Calculated properties

Q: What does r2SCAN give for the (0 1 0) surface plane of calcium dioxide (Pna2$_1$) (3.6 Å film)?
A: The EA is 2.14 eV.

Q: What does HSE12s give for a (0001) thin film of MoRu$_2$ (about 13 Å thick)?
A: The density of states within about 0.2 eV of the Fermi energy is 0.794 states/eV per atom.

Q: What does r2SCAN give for Zn substituting for Ni (next to 4 Co, 4 Fe and 4 Ni) in MnFeCo2Ni4 (P4mm) (1 in 16)?
A: The substitutional energy is 0.07 eV.

Task: estimate the optB86b-vdW result for Bi2TeSe2 (Cm).
Answer: E$_{mix}$ (ref. Bi$_2$Te$_3$ and Bi$_2$Se$_3$, both R3m) -3.456 meV per atom

Task: estimate the r2SCAN-L result for ThFe2Ge2 (I4/mmm) (remark: doubtful: it includes the strain energy of another functional's geometry).
Answer: E$_{form}$ -0.41 eV atom⁻¹

Task: estimate the PBEsol result for the neutral V$_{La}$ defect (next to 7 Ga and 4 La) in AlGa$_3$La$_3$ (P$\bar{1}$) (28-atom cell, from the pure elements).
Answer: formation energy 2.78 eV

Task: estimate the HSE06 result for the Cu$_{Ir}$ defect in IrNb$_3$ (Pm$\bar{3}$n) (1 in 8).
Answer: density of states within about 0.4 eV of the Fermi energy 0.555 states/eV per atom

Task: estimate the PBEsol result for CoNiTiZn (F$\bar{4}$3m).
Answer: E$_{form}$ -0.38 eV atom⁻¹

Q: What does r2SCAN+SOC give for TaCo2P2 (P-3m1)?
A: The density of states within about 0.4 eV of the Fermi energy is 0.532 states/eV per atom.

Q: What does r2SCAN give for the (11$\bar{2}$0) surface plane of Eu$_2$IP (R$\bar{3}$m) (8.5 Å film)?
A: The specific surface energy is 0.75 J m⁻².

Task: estimate the LDA result for the (1 1 0) surface plane of CoMoSi (F$\bar{4}$3m) (7.8 Å film).
Answer: maximum spin magnetic moment on a single atom 0.001 Bohr magnetons

Q: What does LDA give for Ta substituting for V in MgVO3 (Cmcm) (1 in 6) (remark: doubtful: it includes the strain energy of another functional's geometry)?
A: The substitutional energy is -0.21 eV.

Task: estimate the HSE06 result for the Mg$_{Mn}$ defect in manganese aluminum (Pm$\bar{3}$m) (1 in 16) (remark: doubtful).
Answer: total spin magnetic moment of the cell 54.67 Bohr magnetons

Q: What does PBEsol give for the (11$\bar{2}$0) surface plane of AgPtRu$_2$ (R3m) (5.4 Å film)?
A: The density of states within about 0.2 eV of the Fermi energy is 1.214 states/eV per atom.

Task: estimate the MS-B86bl result for A15 niobium stannide (Pm$\bar{3}$n).
Answer: density of states within about 0.4 eV of the Fermi energy 1.127 states/eV per atom

Task: estimate the HSE06 result for the (010) surface of Pb4SSe3 (C2/m) (6.4 Å film).
Answer: IP 4.68 eV